ordered Hf0.5Ti0.5Si2 (Amm2) | vdW-DF-C09 | computed E_gap 0.0 eV
ordered In0.25Ga0.75S (P3m1), substitutional iodine impurity at the sulfur site (site 3 of 4), 1/16 substitution | DFT-LDA (remark: doubtful: the moment doesn't fit the electron count, so bands are partly filled on this k-mesh) | total magnetization of the cell 0.662 μB | largest local magnetic moment (spin contribution) 0.043 μB
ordered Zr0.5Ti0.5C (R-3m), neutral zirconium vacancy, 28-atom host supercell, chemical potentials taken from the elemental phases | PET-OMAD-S (machine-learned potential) | formation energy 9.0 eV
ordered W0.5Mo0.5S1.5Se0.5 (Cm) | GLLB-SC | computed E_gap 1.3 eV